Simulation summary

[r2SCAN ΔSCF on r2SCAN+rVV10 geometries] amorphous Al2O3 with a surface OH density of 7.2 nm⁻², Al atom (bonded to 3 N, and to O of the surface) of intact adsorbed Al(NMe2)3, adsorbed at an areal density of 0.90/nm² (remark: not checked against measurements; one small patch, and a learned potential made the glass; the surface is metastable, as it has a lower form; at best metastable, as a reacted form is lower; a bond of the surface opens): core-level Al 2p3/2 binding-energy shift (relative to Al bonded to 3 N in gaseous Al(NMe2)3) = 0.19 eV, initial-state part of the Al 2p3/2 shift (relative to Al bonded to 3 N in gaseous Al(NMe2)3) = 0.87 eV, final-state (screening) part of the Al 2p3/2 shift (relative to Al bonded to 3 N in gaseous Al(NMe2)3) = -0.68 eV
[PBEsol ΔSCF on r2SCAN+rVV10 geometries] bare (-111) surface of monoclinic HfO2, N atom (bonded to N) of intact adsorbed N2O, adsorbed at an areal density of 0.76/nm² (remark: not checked against measurements; less sure, as electrons probably drifted into a level that the hole pulls down): N 1s XPS chemical shift referenced to the N-bonded N atom of gas-phase N2O = -1.14 eV
[r2SCAN with semicore states] amorphous In-Zn oxide (In:Zn = 1:2), Zn atom (bonded to 4 O at 1.90 to 2.05 Å), defect-free, quenched sample 2 (remark: such values missed their lab check; a learned potential made the glass): ⁶⁷Zn quadrupolar coupling constant C_Q = -22.4 MHz
[ωB97M-V/SMD//B3LYP-D4] aqueous cleavage of the Hf-O bond of Hf(OH)3-OZr(OH)3 (a cluster model of doped or mixed HfO2) by HF with H3O⁺, reactants plus 3 explicit H2O, preformed etchant complex conc. 1 M, incoming group attaches to the metal first (remark: this method missed its lab check; another path, with a much lower barrier, may be taken instead; the metal has fewer neighbors than in many solids, so may react far more easily than its film; the metal may hold too few waters; ωB97M-V's barriers on metals are below measured ones; forms with a further bridge, which can be much lower, were left out): gas-phase electronic contribution to the activation free energy at 25 °C = 94.2 kJ/mol, ΔΔG‡_solv (continuum model, 25 °C) = -32.3 kJ/mol, ΔZPE‡ at 25 °C = 4.1 kJ/mol, thermal enthalpy term ΔH‡_therm of the Gibbs energy of activation at 25 °C = -4.2 kJ/mol, entropic contribution (−TΔS‡) to the Gibbs free energy of activation at 25 °C = 8.6 kJ/mol
[r2SCAN+rVV10] wurtzite GaN containing 33.3 at.% indium relative to total cations, (0001)-oriented film at 0% epitaxial strain, biaxial, one Ga32In16N48 special quasirandom structure, uniform switching through the hexagonal layered (h-BN-type) phase: saddle-point volume per cation site = 24.77 Å^3, c/a ratio at the transition state = 1.599, calculated bandgap energy (at the transition state) = 1.6 eV
[r2SCAN+rVV10] Br-covered Re(0001) (1.0 Br atoms per nm² on the terrace), etch step *ReBr + *Br → ReBr2(g) (the Re is an adatom, and takes Br from the terrace), surface unit cell of 1.05 nm²: r(Re-Br) at the TS, bond formed = 3.13 angstrom, Re–Br separation at the saddle point (shortest of 3 bonds broken in the reaction) = 2.62 angstrom, Re–Br separation at the saddle point (longest of 3 bonds broken in the reaction) = 4.19 angstrom, lower bound on the imaginary frequency of the transition state = 73 cm⁻¹
[DD-PBE0] O2 as a molecular interstitial in a low-density model of amorphous InGaZnO4 at 5.24 g/cm³, site beside a cavity, triplet O2 when q = 0, metal-bonded through only one O, O–Zn bond length 2.40 Å (remark: a learned potential made the glass; not checked against measurements, and a related check on crystals missed; one site in one model): effective electron–electron correlation energy U = 0.44 eV
[r2SCAN+rVV10] Mo(110) with 8.0 F per nm² on its terrace, etch step *MoF4 + *F → MoF5(g) (the Mo is an adatom, and takes F from the terrace), 1.12 nm² cell: r(Mo-F) at the TS, bond formed = 2.35 angstrom, Mo-F interatomic distance at the saddle point, shorter of two bonds the reaction breaks = 2.08 angstrom, Mo-F distance at the transition state, a bond that the reaction breaks, longer of two = 3.81 angstrom, lower bound on the imaginary frequency of the transition state = 67 cm⁻¹